DFT-PBEsol run on ordered Ge0.25Sn0.25Si0.5O2 [P3] (remark: doubtful) finished: directionally averaged hole effective mass (harmonic mean) = 3.111 m_e
SCAN run on InAlGa2O6 [R3] (remark: doubtful) finished: directionally averaged hole effective mass (harmonic mean) = 1.637 m_e
DFT (LDA) run on ordered Sn0.5Ge0.5S2 [I41/a] (remark: doubtful) finished: directionally averaged hole effective mass (harmonic mean) = 1.440 m_e
SCAN run on cubic Sr2NiWO6 (remark: doubtful) finished: directionally averaged hole effective mass (harmonic mean) = 0.660 m_e
LDA+U run on SnPbZrTiO6 [R3m] finished: directionally averaged hole effective mass (harmonic mean) = 0.626 m_e
DFT-PBEsol run on PbCdTeSO6 [Pm] finished: directionally averaged hole effective mass (harmonic mean) = 1.241 m_e
DFT (LDA) run on 4H-CdI2 [P63mc], sheet, 2 layers finished: directionally averaged hole effective mass (harmonic mean) = 0.573 m_e
DFT-PBEsol run on ScInAl2O6 [R3] (remark: doubtful) finished: directionally averaged hole effective mass (harmonic mean) = 1.993 m_e
PBE+U run on CaCu2O2 [I41/amd] finished: directionally averaged hole effective mass (harmonic mean) = 0.655 m_e
PBE+D3(BJ) run on SnO [Pmn21], two-dimensional structure, 3 layers (remark: doubtful) finished: directionally averaged hole effective mass (harmonic mean) = 2.102 m_e
DFT-r2SCAN run on 3R-MoSe2 [R3m], two-dimensional structure, 3 layers finished: directionally averaged hole effective mass (harmonic mean) = 0.902 m_e
r2SCAN+rVV10 run on W2TeSSe2 [Pm] finished: directionally averaged hole effective mass (harmonic mean) = 0.891 m_e, enthalpy of mixing ΔH_mix from the Pm end members WSSe and WTeSe = 13.98 meV per atom